Calculated properties

* H-terminated Si(100)-(2×1) with one H per dimer atom, reaction Si-H* + SiMe3Cl → Si-SiMe3* + HCl (ligand exchange on a hydrogen-ended surface), A = 1.18 nm² per surface cell: transition-state theory on ωB97M-V//r2SCAN+rVV10 with a CCSD(T) cluster correction (remark: not checked against measurements) log k (base 10, s⁻¹) referenced to the adsorbed state, T = 300 °C -5.6, log k (base 10, s⁻¹) referenced to the adsorbed state, T = 400 °C -3.0
* H-terminated Si(110) except at the reaction site, reaction I* + H* → HI(g) (recombinative desorption) at two bonded surface atoms (Ge-I and Ge-H), A = 1.25 nm² per surface cell: transition-state theory on HSE06-D3(BJ)//r2SCAN+rVV10 with a CCSD(T) cluster correction (remark: r2SCAN+rVV10 missed its lab check on barriers; the products lie above the transition state) log10 of k in 1/s for the activated step at a temperature of 400 °C -2.3, log10 of k in 1/s for the activated step at a temperature of 600 °C 1.3, log10 of k in 1/s for the activated step at a temperature of 800 °C 3.6, log10 of k in 1/s for the activated step at a temperature of 1000 °C 5.2
* SiO2(101) surface (α-cristobalite) bearing 4.9 OH/nm² as single silanols, reaction O-H* + Hf(MeCp)2Me(OMe) → O-Hf(MeCp)2Me* + MeOH (first ligand exchange), A = 1.63 nm² per surface cell: transition-state theory on r2SCAN+rVV10 (remark: this method missed its lab check on barriers) log k (base 10, s⁻¹) referenced to the adsorbed state, T = 100 °C 8.1, log k (base 10, s⁻¹) referenced to the adsorbed state, T = 200 °C 8.9, log k (base 10, s⁻¹) referenced to the adsorbed state, T = 300 °C 9.4, log k (base 10, s⁻¹) referenced to the adsorbed state, T = 400 °C 9.8
* H-terminated Ge(100)-(2×1) (one H per dimer atom), etch step (*Ge)2(*GeH)GeH + H2O(g) + H2O(g) → (*Ge)(*GeH)GeH(OH) + *GeH + H2O(g) (H2O breaking the Ge-Ge back bond, with a second H2O as the proton's relay), simulation cell of 1.28 nm²: transition-state theory on rev-vdW-DF2//r2SCAN+rVV10 (remark: r2SCAN+rVV10 missed its lab check on barriers) decadic logarithm of the barrier-crossing rate constant in s⁻¹ from the adsorbed state at 25 °C -17.2, decadic logarithm of the barrier-crossing rate constant in s⁻¹ from the adsorbed state at 250 °C -5.6, decadic logarithm of the barrier-crossing rate constant in s⁻¹ from the adsorbed state at 600 °C 0.4